LAK run on LiPbOI (C2/m), neutral interstitial I, 24-atom supercell finished: M_tot per cell = 1 Bohr magnetons, maximum spin magnetic moment on a single atom = 0.300 Bohr magnetons
GGA-PBE run on Si9Ge3N16 (P1), neutral N vacancy (site 8 of 16), 28-atom cell finished: M_tot per cell = 1 Bohr magnetons, maximum spin magnetic moment on a single atom = 0.162 Bohr magnetons
r²SCAN+rVV10 run on GaAlO3, Hg substituting for Ga in a sheet, 1 in 7 finished: M_tot per cell = 1 Bohr magnetons, maximum spin magnetic moment on a single atom = 0.149 Bohr magnetons
WC run on PtPdSe₂S₂ (P1̄), Br at the Se position (next to 2 Pt and 1 Se), 25% Br doping (remark: doubtful) finished: M_tot per cell = 0.014 Bohr magnetons, maximum spin magnetic moment on a single atom = 0.007 Bohr magnetons
r²SCAN run on RbLi₂H₃ (P3̄m1), Mg at the Li position, substituted fraction x = 1/8 (remark: doubtful) finished: M_tot per cell = 0.208 Bohr magnetons, maximum spin magnetic moment on a single atom = 0.012 Bohr magnetons
LDA run on InGaN2 (R3m), Pb substituting for Ga, 1 in 7 (remark: doubtful) finished: M_tot per cell = 0.114 Bohr magnetons, maximum spin magnetic moment on a single atom = 0.025 Bohr magnetons
optB88-vdW run on Hf₃Zr₂S₃Se₇ (P3m1), Br at the S position (site 3 of 3), substituted fraction x = 1/9 (remark: doubtful: the moment doesn't fit the electron count, so bands are partly filled on this k-mesh) finished: M_tot per cell = 0.536 Bohr magnetons, maximum spin magnetic moment on a single atom = 0.088 Bohr magnetons
LDA run on HfSnS₄ (Imma), P at the S position (next to 1 Hf and 2 Sn), substituted fraction x = 1/16 finished: M_tot per cell = 1 Bohr magnetons, maximum spin magnetic moment on a single atom = 0.240 Bohr magnetons
GGA-PBEsol run on InAlPSb (P3m1), neutral P vacancy, 36-atom cell (remark: doubtful) finished: M_tot per cell = 0.207 Bohr magnetons, maximum spin magnetic moment on a single atom = 0.015 Bohr magnetons
r²SCAN run on Sc2O3 (R-3c), Pb substituting for Sc, 25% Pb finished: M_tot per cell = 0.997 Bohr magnetons, maximum spin magnetic moment on a single atom = 0.182 Bohr magnetons
GGA-PBEsol run on ordered Mo₀.₅W₀.₅O₃ (P4mm), neutral O-site vacancy (next to 1 W), 32-atom supercell (remark: doubtful: the moment doesn't fit the electron count, so bands are partly filled on this k-mesh) finished: M_tot per cell = 0.550 Bohr magnetons, maximum spin magnetic moment on a single atom = 0.128 Bohr magnetons
GGA-PBE run on Si3GeO8 (P1), Ga substituting for Si (site 1 of 3), 1 in 6 finished: M_tot per cell = 1 Bohr magnetons, maximum spin magnetic moment on a single atom = 0.199 Bohr magnetons